Calculated properties

SrPd$_7$ (Fm-3m), cell parameters taken from CaPd$_7$ | PBEsol | electron-phonon coupling parameter 0.257 | mean free path l$_e$ of conduction electrons at 300 K 6.078 nm
Ta$_2$WSi$_6$ (C222) | r²SCAN | electron-phonon coupling parameter 0.329 | mean free path l$_e$ of conduction electrons at 300 K 8.175 nm
Zr$_3$InB (Pm-3m) | PBEsol (remark: doubtful: two programs disagree under PBEsol) | electron-phonon coupling parameter 0.661
CaIr$_2$B$_2$ (Fddd) | PBEsol | electron-phonon coupling parameter 0.193 | mean free path l$_e$ of conduction electrons at 300 K 12.14 nm
W$_5$Al (Cmmm) | PBEsol | electron-phonon coupling parameter 0.950 | mean free path l$_e$ of conduction electrons at 300 K 3.464 nm
ScLaNi$_4$ (F-43m) | r²SCAN | electron-phonon coupling parameter 0.215 | mean free path l$_e$ of conduction electrons at 300 K 6.761 nm
V$_3$MoSi$_2$Ge$_2$ (Pmm2) | r²SCAN | electron-phonon coupling parameter 0.502 | mean free path l$_e$ of conduction electrons at 300 K 3.869 nm
Ba$_2$SrNa (Cmmm), cell parameters taken from Ba$_2$SrCa | r²SCAN | electron-phonon coupling parameter 0.362 | mean free path l$_e$ of conduction electrons at 300 K 5.658 nm
ZrCuZn$_2$ (F-43m), cell parameters taken from ZrAuZn$_2$ | r²SCAN (remark: doubtful) | electron-phonon coupling parameter 0.591
BaSi (Pnma) | PBEsol (remark: doubtful) | electron-phonon coupling parameter 0.166 | mean free path l$_e$ of conduction electrons at 300 K 9.839 nm
Ti2Ga (Immm) | r²SCAN | electron-phonon coupling parameter 0.229 | mean free path l$_e$ of conduction electrons at 300 K 6.639 nm
Y$_4$NO$_3$ (Pm-3m) | r²SCAN | electron-phonon coupling parameter 0.760 | mean free path l$_e$ of conduction electrons at 300 K 4.613 nm
Zr$_3$CdC (Pm-3m), cell parameters taken from Zr$_3$InC | r²SCAN | electron-phonon coupling parameter 0.359 | mean free path l$_e$ of conduction electrons at 300 K 5.017 nm
BeTa (Cmcm), cell parameters taken from BeZr | r²SCAN | electron-phonon coupling parameter 1.280 | mean free path l$_e$ of conduction electrons at 300 K 1.532 nm
Nb2Al (Fmmm) | r²SCAN | electron-phonon coupling parameter 0.624 | mean free path l$_e$ of conduction electrons at 300 K 5.180 nm
TiAs (P63/mmc), +4.5% uniaxial strain along [11-20] | PBEsol | electron-phonon coupling parameter 0.195 | mean free path l$_e$ of conduction electrons at 300 K 6.621 nm
CoNiB$_2$ (Amm2), pressurized to 8 GPa | r²SCAN | electron-phonon coupling parameter 0.343 | mean free path l$_e$ of conduction electrons at 300 K 6.628 nm
ZrNbV$_4$ (F-43m) | PBEsol (remark: doubtful) | electron-phonon coupling parameter 1.125 | mean free path l$_e$ of conduction electrons at 300 K 1.005 nm
In$_2$NAs (P3m1), under biaxial strain of -3% in the (10-10) plane | PBEsol (remark: doubtful) | electron-phonon coupling parameter 0.278 | mean free path l$_e$ of conduction electrons at 300 K 10.29 nm
Sc$_2$PdCuAl$_4$ (Amm2), cell parameters taken from Y$_2$PdCuAl$_4$ | PBEsol | electron-phonon coupling parameter 0.240 | mean free path l$_e$ of conduction electrons at 300 K 8.634 nm
Cu$_3$Ni (Pmm2), cell parameters taken from Cu$_3$Al | r²SCAN | electron-phonon coupling parameter 0.130 | mean free path l$_e$ of conduction electrons at 300 K 21.42 nm
Lu$_4$NO$_3$ (Pm-3m), cell parameters taken from Sc$_4$NO$_3$ | r²SCAN | electron-phonon coupling parameter 0.600 | mean free path l$_e$ of conduction electrons at 300 K 7.559 nm
Nb$_3$Ni (Pm-3n) | r²SCAN | electron-phonon coupling parameter 0.959 | mean free path l$_e$ of conduction electrons at 300 K 1.806 nm
WRu$_2$Ag (Ama2), cell parameters taken from WRu$_2$Ir | PBEsol | electron-phonon coupling parameter 0.485 | mean free path l$_e$ of conduction electrons at 300 K 3.783 nm
Ti$_2$TaGe (Fm-3m) | r²SCAN | electron-phonon coupling parameter 0.452 | mean free path l$_e$ of conduction electrons at 300 K 3.641 nm
TiMoZnAl (Pmmm), cell parameters taken from TiMoAuAl | PBEsol | electron-phonon coupling parameter 0.371 | mean free path l$_e$ of conduction electrons at 300 K 6.999 nm
WMoN (P2/m) | r²SCAN | electron-phonon coupling parameter 0.734 | mean free path l$_e$ of conduction electrons at 300 K 3.289 nm
HfGe (Fm-3m) | PBEsol (remark: doubtful: two programs disagree under PBEsol) | electron-phonon coupling parameter 0.242
Co$_2$HfSi$_2$ (I4/mmm), under biaxial strain of +1.5% in the (100) plane | r²SCAN | electron-phonon coupling parameter 0.227 | mean free path l$_e$ of conduction electrons at 300 K 10.59 nm
Hf$_2$TiN (Immm) | r²SCAN | electron-phonon coupling parameter 0.320 | mean free path l$_e$ of conduction electrons at 300 K 6.268 nm
HfVGa (Imma) | r²SCAN | electron-phonon coupling parameter 0.679 | mean free path l$_e$ of conduction electrons at 300 K 1.905 nm
ordered Ta$_{0.5}$Nb$_{0.5}$B$_2$ (Pmma), superlattice with 2/2 periodicity | PBEsol | electron-phonon coupling parameter 0.757 | mean free path l$_e$ of conduction electrons at 300 K 6.933 nm